- hexagonal SnTe (P63/mmc): r2SCAN+rVV10 ħω_p (intraband, unscreened) 2.50 eV, lowest principal unscreened plasma frequency 2.03 eV, energy of the lowest plasmon mode 14.44 eV, onset of interband transitions 0.79 eV, opaque-surface solar absorptance α_sol 43 %, visible light transmittance of a 10 nm film 9 %
- rhombohedral Pd3Cd2In2 (R-3m): r2SCAN ħω_p (intraband, unscreened) 6.03 eV, lowest principal unscreened plasma frequency 4.80 eV, energy of the lowest plasmon mode 10.69 eV, plasmonic quality factor −ε1/ε2 at 633 nm 2.1, opaque-surface solar absorptance α_sol 27 %, visible light transmittance of a 10 nm film 50 %